DFT results

* m-phase HfO2(001) on an amorphous SiO2 layer, Hf atom (bonded to 5 O at 1.97 to 2.29 Å; 1.9 Å from the defect's centre; 1.1 Å into the monoclinic HfO2 from the interface) at an O vacancy (charge +1; spin moment 1 μB; 0.7 Å into the monoclinic HfO2 from the interface) in a stack: PBEsol ΔSCF on HSE06 geometries (remark: atoms' shifts narrowly missed their lab check; one small model of the interface; the frozen core made Hf's shifts 21% too large in test molecules) initial-state part of the Hf 4f shift (relative to the same atom without the defect) 0.77 eV, final-state (screening) part of the Hf 4f shift (relative to the same atom without the defect) -0.44 eV